Sr₂PtPd₃Ga₄ in P4̄m2, substitutional Si impurity at the Ga site (Si_Ga) (site 1 of 3), substitution level 1/16 | PET-OMAD-S (machine-learned potential) | substitution energy E_sub -0.05 eV
Sr₂MgRh₄Ge₃ in C222, substitutional Al impurity at the Ge site (Al_Ge) (4-fold site), substitution level 1/9 | PBEsol | substitution energy E_sub 0.07 eV
Cd6SeTe5 in P1, I substituting for Se, 1 in 4 | vdW-DF (remark: doubtful: it includes the strain energy of another functional's geometry) | substitution energy E_sub 0.48 eV
α-V₂O₅ in Pmmn, substitutional Ge impurity at the vanadium site (Ge_V), substitution level 1/8 | r2SCAN | substitution energy E_sub 5.12 eV
hexagonal Mn₃Ga, substitutional vanadium impurity at the Ga site, substitution level 1/6 | MACE-MPA-0 (machine-learned potential) (remark: not the ground state) | substitution energy E_sub 0.31 eV
Zr₅Ti₃N₈ in Cmm2, substitutional Hf impurity at the Zr site (Hf_Zr) (site 1 of 4), substitution level 1/10 | r2SCAN+SOC (remark: doubtful: it includes the strain energy of another functional's geometry) | substitution energy E_sub -0.06 eV
A15 V₃Pd in Pm3̄n, substitutional W impurity at the Pd site (W_Pd), substitution level 1/8 | r2SCAN | substitution energy E_sub 0.01 eV
Mg3Pb3P2TeO14 in P321, F substituting for O (site 3 of 3), 1 in 28 | r2SCAN+rVV10 | substitution energy E_sub 1.45 eV